Computed values

With r²SCAN, we obtain for the (110) face of tetragonal BaLa2PdO5 (space group P4/mbm, No. 127) (outermost layer a half layer of Ba2O2, subsurface La, from the bulk band edges) an ionisation energy of 3.45 eV. Calculations on In on Sn's site in half-Heusler HfNiSn (space group F-43m) with HSE06 yield an ε(0/-1) − E_v of 0.03 eV and an E_c − ε(0/-1) of 0.43 eV. With r²SCAN, we obtain for the (110) face of orthorhombic NbAu (space group Cmme, No. 67) (outermost layer a half layer of NbAu, subsurface NbAu) a scalar surface stress ½ Tr f (positive if tensile) of 2.4 N/m. With r²SCAN with HSE06 band edges, we obtain for an O_N center in monoclinic Sr2TaN3 (space group C2/c, No. 15) (Wyckoff position 8f (0.17, 0.34, 0.37)) a no. of unpaired electrons for defect charge +1 of 0.00, a no. of unpaired electrons for defect charge 0 of 1 and a no. of unpaired electrons for defect charge -1 of 0.00. Calculations on a Va_Ti center in triclinic Ti2O(PO4)2 (space group P-1, No. 2) (Wyckoff position 2i (0.14, 0.38, 0.31)) with HSE06 yield an ε(+2/+1) − E_v of 1.35 eV, an E_c − ε(+2/+1) of 3.45 eV, an ε(-1/-2) − E_v of 2.67 eV, an E_c − ε(-1/-2) of 2.13 eV, an ε(-2/-4) − E_v of 3.49 eV and an E_c − ε(-2/-4) of 1.30 eV. Calculations on the (103) face of tetragonal La2NiO4 (space group I4/mmm, No. 139) (outermost layer a half layer of O, subsurface O and La, from the bulk band edges) with r²SCAN+U yield an ionisation energy of 4.65 eV. Calculations on the H_i–N_O center in hexagonal lanthanum(III) oxide with HSE06 yield a metastable ε(+4/+3) − E_v of 1.46 eV, a metastable E_c − ε(+4/+3) of 3.85 eV, a metastable ε(+1/0) − E_v of 1.08 eV, a metastable E_c − ε(+1/0) of 4.22 eV, a metastable ε(0/-1) − E_v of 4.96 eV and a metastable E_c − ε(0/-1) of 0.35 eV. With r²SCAN with HSE06 band edges, we obtain for a Ca_Bi center in triclinic CaBi6V4O20 (space group P-1, No. 2) (2i site at (0.42, 0.79, 0.07), under the growth conditions most favorable for the defect) (remark: further charges may be stable) a formation energy in the +1 charge state with the Fermi level at the valence band maximum of 1.81 eV and a formation energy in the -1 charge state with the Fermi level at the valence band maximum of 2.44 eV. With r²SCAN, we obtain for a self-trapped electron polaron in alpha-aluminium arsenate a polaron self-trapping energy of 0.63 eV, an E_c − E_t of 3.11 eV and a lattice deformation energy of 2.48 eV. With r²SCAN+rVV10, we obtain for a Va_Pb× center in orthorhombic Pb15TiO17 (space group Pmm2, No. 25) (2h site at (0.5, 0.44, 0.5), Pb-rich conditions) a formation enthalpy of 4.29 eV. Calculations on the Si_Hf–Sc_Hf center in o-hafnium dioxide (space group Pca21, No. 29) with PBE0 yield an ε(0/-1) − E_v of 1.57 eV, an ε(-1/-2) − E_v of 5.42 eV and an ε(-2/-3) − E_v of 5.66 eV. Calculations on the (100) face of tetragonal Sc2Rh5P2 (space group P4/mmm, No. 123) (outermost layer Sc2Rh2, subsurface Rh3P2) with r²SCAN yield an electron work function of 4.21 eV. With r²SCAN with HSE06 band edges, we obtain for an As_Si center in monoclinic CdSiAsP (space group Cc, No. 9) (Δμ at the growth limit of lowest defect ΔH_f) a defect formation enthalpy with the Fermi energy at midgap of 1.14 eV. With r²SCAN+rVV10, we obtain for Ba4NiPd (space group C2/c) a local magnetic moment on Ni of 0.07 μ_B. With r²SCAN, we obtain for the (10-11) face of rhombohedral Ba3(BO3)2 (barium orthoborate) (space group R-3c, No. 167) (outermost layer O, subsurface BaBO, from the bulk band edges) a CBM depth below vacuum of -0.85 eV. With r²SCAN, we obtain for the (100) face of cubic hafnium diphosphate (space group Pa-3, No. 205) (outermost layer O, subsurface P, from the bulk band edges) a CBM depth below vacuum of 4.01 eV.